Crystal; Space group; Method; Electron λ_mfp(300 K) [nm]
hexagonal ordered BaAlGe0.5Si0.5; P-6m2, hexagonal; phonons alone in PBEsol, at 300 K; 1.8